According to revTPSS, Ga3InN4 (space group Amm2, #38) has an effective mass of electrons of 0.08 m0.